Simulation summary

tetragonal BaMgCuSn2 (I-4m2, No. 119) by r2SCAN -> CIE L* 76, a* coordinate in CIELAB color space -4, CIELAB b* 3, metric chroma C*_ab 5
tetragonal MnPt7Sb2 (I4/mmm, No. 139) by r2SCAN -> modulus of the antimony nuclear quadrupole coupling e²Qq/h 55.4 MHz, highest NQR transition frequency for Sb 16.6 MHz